First-principles data

crystal & symmetry & case & method & calculated electronic band gap [eV] \\
\hline
ordered ZnPbS₀.₅Se₁.₅ & P3m1, #156 & - & M05-2X & 3.57 \\
InCu₂AgCo₂ & P6̄m2, #187 & - & PBEsol+SOC & 0.00 \\
Zr₄N₂O₅ & I4cm, #108 & +2% biaxial strain in the (110) plane & DD-r2SCANH & 3.93 \\
PtPdGe₂S₆ & Cm, #8 & on the lattice of PdPtSi2S6 & rev-vdW-DF2 & 0.96 \\